[HSE06 + transition-state theory with r2SCAN prefactors] interstitial Cl in amorphous In2O3, mean over sites (remark: a learned potential made the glass; not checked against measurements; a lower hop is often missed; one hop doesn't show how mobile it is): log10 of the lowest-barrier hop's rate per second (charge -1, Cl moves to another place, at 100 °C) = -10.7, log10 of the lowest-barrier hop's rate per second (charge -1, Cl moves to another place, at 250 °C) = -3.9, log10 of the lowest-barrier hop's rate per second (charge -1, Cl moves to another place, at 400 °C) = -0.1
[HISS + transition-state theory with r2SCAN prefactors] interstitial hydrogen in amorphous Ga₂O₃, mean over sites (remark: a learned potential made the glass; not checked against measurements; in r2SCAN it would probably ionise first at some sites): log10 of the lowest-barrier hop's rate per second (charge -1, H moves among the metals, at 100 °C) = 0.2
[HSE06 (relaxed in HSE06) + transition-state theory with r2SCAN prefactors] H_i defect in amorphous In-Sc oxide, cation ratio In:Sc = 5:1, mean over sites (remark: a learned potential made the glass; not checked against measurements): log10 of the lowest-barrier hop's rate per second (charge +1, the proton moves to another O, at 100 °C) = 5.5, log10 of the lowest-barrier hop's rate per second (charge +1, the proton moves to another O, at 250 °C) = 7.6, log10 of the lowest-barrier hop's rate per second (charge +1, the proton moves to another O, at 400 °C) = 8.8
[HSE06 + transition-state theory with r2SCAN prefactors] Cl_i defect in amorphous Ga-Zn oxide, cation ratio Ga:Zn = 1:2, mean over sites (remark: a learned potential made the glass; not checked against measurements; a lower hop is often missed; one hop doesn't show how mobile it is): log10 of the lowest-barrier hop's rate per second (charge -1, Cl moves to another place, at 100 °C) = 0.9, log10 of the lowest-barrier hop's rate per second (charge -1, Cl moves to another place, at 250 °C) = 4.3, log10 of the lowest-barrier hop's rate per second (charge -1, Cl moves to another place, at 400 °C) = 6.1
[r2SCAN + transition-state theory] an interstitial N2 molecule in amorphous In-Ga-Zn oxide (In:Ga:Zn = 1:4:1), mean over sites beside voids (remark: a learned potential made the glass; not checked against measurements; a lower hop is often missed; one hop doesn't show how mobile it is): log10 of the lowest-barrier hop's rate per second (charge 0, N2 moves to another place, at 100 °C) = -13.0, log10 of the lowest-barrier hop's rate per second (charge 0, N2 moves to another place, at 250 °C) = -5.7, log10 of the lowest-barrier hop's rate per second (charge 0, N2 moves to another place, at 400 °C) = -1.6
[DD-PBE0 + transition-state theory with r2SCAN prefactors] F at an interstitial site in amorphous In-Ga-Zn oxide (In:Ga:Zn = 3:1:1 at. ratio), mean over sites (remark: a learned potential made the glass; not checked against measurements; a lower hop is often missed; one hop doesn't show how mobile it is): log10 of the lowest-barrier hop's rate per second (charge -1, F moves to another place, at 100 °C) = 0.9, log10 of the lowest-barrier hop's rate per second (charge -1, F moves to another place, at 250 °C) = 4.4, log10 of the lowest-barrier hop's rate per second (charge -1, F moves to another place, at 400 °C) = 6.3
[HSE06 + transition-state theory with r2SCAN prefactors] O at an interstitial site in amorphous In-Ga-Zn oxide (In:Ga:Zn = 4:1:1 at. ratio), mean over sites (remark: a learned potential made the glass; not checked against measurements; it may sooner change its charge at most sites; a lower hop is often missed): log10 of the lowest-barrier hop's rate per second (charge 0, the O-O bond passes to another pair of O, at 100 °C) = -5.5, log10 of the lowest-barrier hop's rate per second (charge 0, the O-O bond passes to another pair of O, at 250 °C) = -0.2, log10 of the lowest-barrier hop's rate per second (charge 0, the O-O bond passes to another pair of O, at 400 °C) = 2.8
[HISS + transition-state theory with r2SCAN prefactors] H at an interstitial site in amorphous In-Ga-Zn oxide (In:Ga:Zn = 3:2:1 at. ratio), mean over sites (remark: a learned potential made the glass; not checked against measurements; only 14 of 32 sites gave a value; in r2SCAN it would probably ionise first at some sites; a larger cell would probably lower r2SCAN's barrier at some sites): log10 of the lowest-barrier hop's rate per second (charge -1, from H on metal to a hydroxyl, at 100 °C) = -1.2
[HSE06 + transition-state theory with r2SCAN prefactors] oxygen vacancy (V_O) in amorphous indium gallium zinc oxide with In:Ga:Zn = 2:1:3, mean over sites (remark: a learned potential made the glass; not checked against measurements; leaves out hops that are too fast for the theory, which lowers the mean): log10 of the lowest-barrier hop's rate per second (charge +2, the vacancy moves, at 400 °C) = 8.1
[DD-PBE0 + transition-state theory with r2SCAN prefactors] H at an interstitial site in amorphous In-Al-Zn oxide (In:Al:Zn = 3:1:2 at. ratio), mean over sites (remark: a learned potential made the glass; not checked against measurements; in r2SCAN it would probably ionise first at some sites; a larger cell would probably lower r2SCAN's barrier at most sites): log10 of the lowest-barrier hop's rate per second (charge -1, from H on metal to a hydroxyl, at 100 °C) = -1.5, log10 of the lowest-barrier hop's rate per second (charge -1, from H on metal to a hydroxyl, at 250 °C) = 2.7, log10 of the lowest-barrier hop's rate per second (charge -1, from H on metal to a hydroxyl, at 400 °C) = 5.1
[HISS + transition-state theory with r2SCAN prefactors] interstitial O₂ in amorphous Ga-Zn-O (Ga:Zn = 1:1), mean over sites beside voids (remark: a learned potential made the glass; not checked against measurements; it may sooner change its charge at most sites; a lower hop is often missed; one hop doesn't show how mobile it is): log10 of the lowest-barrier hop's rate per second (charge 0, O2 moves to another place, at 100 °C) = -5.5, log10 of the lowest-barrier hop's rate per second (charge 0, O2 moves to another place, at 250 °C) = -0.4, log10 of the lowest-barrier hop's rate per second (charge 0, O2 moves to another place, at 400 °C) = 2.4
[HSE06 + transition-state theory with r2SCAN prefactors] an O vacancy in amorphous InGaZnO4 of low density (4.75 g/cm³), mean over sites (remark: a learned potential made the glass; not checked against measurements): log10 of the lowest-barrier hop's rate per second (charge +2, the vacancy moves, at 100 °C) = 2.8, log10 of the lowest-barrier hop's rate per second (charge +2, the vacancy moves, at 250 °C) = 5.7, log10 of the lowest-barrier hop's rate per second (charge +2, the vacancy moves, at 400 °C) = 7.2
[HISS + transition-state theory with r2SCAN prefactors] an O vacancy holding one H in amorphous In-Ga-Sn-Zn oxide (In:Ga:Sn:Zn = 2:1:1:2), mean over sites (remark: a learned potential made the glass; not checked against measurements; in r2SCAN it would probably ionise first at some sites): log10 of the lowest-barrier hop's rate per second (charge +1, from H on metal to a hydroxyl, at 100 °C) = -6.1, log10 of the lowest-barrier hop's rate per second (charge +1, from H on metal to a hydroxyl, at 250 °C) = -0.7, log10 of the lowest-barrier hop's rate per second (charge +1, from H on metal to a hydroxyl, at 400 °C) = 2.4
[HSE06 + transition-state theory with r2SCAN prefactors] single hydrogen atom at an oxygen vacancy site in amorphous In-W-Zn oxide, cation ratio In:W:Zn = 3:1:2, mean over sites (remark: a learned potential made the glass; not checked against measurements): log10 of the lowest-barrier hop's rate per second (charge +1, H moves among the metals, at 100 °C) = -4.9, log10 of the lowest-barrier hop's rate per second (charge +1, H moves among the metals, at 250 °C) = 0.1, log10 of the lowest-barrier hop's rate per second (charge +1, H moves among the metals, at 400 °C) = 2.9
[DD-PBE0 + transition-state theory with r2SCAN prefactors] H_i defect in amorphous In-Ge oxide, cation ratio In:Ge = 5:1, mean over sites (remark: a learned potential made the glass; not checked against measurements; leaves out hops that are too fast for the theory, which lowers the mean): log10 of the lowest-barrier hop's rate per second (charge +1, the proton moves to another O, at 400 °C) = 8.6
[DD-PBE0 + transition-state theory with r2SCAN prefactors] fluorine incorporated in place of oxygen in an amorphous Ga-Zn-O network (Ga-to-Zn ratio of 5 to 1), mean over sites (remark: a learned potential made the glass; not checked against measurements; a lower hop is often missed; one hop doesn't show how mobile it is): log10 of the lowest-barrier hop's rate per second (charge +1, F moves to another place, at 100 °C) = -4.4, log10 of the lowest-barrier hop's rate per second (charge +1, F moves to another place, at 250 °C) = 0.7, log10 of the lowest-barrier hop's rate per second (charge +1, F moves to another place, at 400 °C) = 3.5
[HSE06 (relaxed in HSE06) + transition-state theory with r2SCAN prefactors] substitutional H on an O site in amorphous indium silicon oxide (In/Si = 14/1), mean over sites (remark: a learned potential made the glass; not checked against measurements; in r2SCAN it would probably ionise first at some sites): log10 of the lowest-barrier hop's rate per second (charge +1, H moves among the metals, at 100 °C) = -7.3, log10 of the lowest-barrier hop's rate per second (charge +1, H moves among the metals, at 250 °C) = -1.5, log10 of the lowest-barrier hop's rate per second (charge +1, H moves among the metals, at 400 °C) = 1.7
[HISS + transition-state theory with r2SCAN prefactors] an interstitial N2 molecule in amorphous In-Zn oxide (In:Zn = 1:3), mean over sites beside voids (remark: a learned potential made the glass; not checked against measurements; a lower hop is often missed; one hop doesn't show how mobile it is): log10 of the lowest-barrier hop's rate per second (charge 0, N2 moves to another place, at 100 °C) = -7.9, log10 of the lowest-barrier hop's rate per second (charge 0, N2 moves to another place, at 250 °C) = -1.9, log10 of the lowest-barrier hop's rate per second (charge 0, N2 moves to another place, at 400 °C) = 1.4
[HSE06 + transition-state theory with r2SCAN prefactors] V_O in a-SnO₂, mean over sites (remark: a learned potential made the glass; not checked against measurements; leaves out hops that are too fast for the theory, which lowers the mean): log10 of the lowest-barrier hop's rate per second (charge +2, the vacancy moves, at 100 °C) = 2.0, log10 of the lowest-barrier hop's rate per second (charge +2, the vacancy moves, at 250 °C) = 5.2, log10 of the lowest-barrier hop's rate per second (charge +2, the vacancy moves, at 400 °C) = 6.9
[HSE06 + transition-state theory with r2SCAN prefactors] interstitial H in amorphous In-Ga-Zn oxide (In:Ga:Zn = 5:1:3), mean over sites (remark: a learned potential made the glass; not checked against measurements; leaves out hops that are too fast for the theory, which lowers the mean): log10 of the lowest-barrier hop's rate per second (charge +1, the proton moves to another O, at 400 °C) = 7.9
[r2SCAN + transition-state theory] substitutional F at the O site in a-InGaZnO with In:Ga:Zn = 3:1:2, mean over sites (remark: a learned potential made the glass; not checked against measurements; a lower hop is often missed; one hop doesn't show how mobile it is): log10 of the lowest-barrier hop's rate per second (charge +1, F moves to another place, at 100 °C) = -4.0, log10 of the lowest-barrier hop's rate per second (charge +1, F moves to another place, at 250 °C) = 0.7, log10 of the lowest-barrier hop's rate per second (charge +1, F moves to another place, at 400 °C) = 3.3